First-principles data

tetragonal InCu3 (#139) / r2SCAN+D3(BJ) (remark: doubtful: it includes the strain energy of another functional's geometry) / formation energy: 0.0 eV per atom